At the r²SCAN+rVV10 level, a Cl atom (in ClP; bonded to P) of reacted PCl3 (split into ClP (on Ir) and 2 × Cl (on Ir)) on bare Ir(111) (coverage 0.98 per nm²) (remark: other products may be lower) shows a Cl-P bond distance of 2.03 Å and a height h above the top non-H atom of the adsorbate-free slab of 3.6 Å.

At the r²SCAN+rVV10 level, a Cl atom (in ClP; bonded to P) of reacted PCl3 (split into ClP (on O and Ru) and 2 × Cl (on Ru)) on Ru(0001) with a quarter monolayer of atomic oxygen adsorbed at hcp hollows in a (2×2) arrangement (coverage = 0.99/nm2) (remark: other products may be lower) shows a Cl-P bond distance of 2.04 Å and a height h above the top non-H atom of the adsorbate-free slab of 2.4 Å.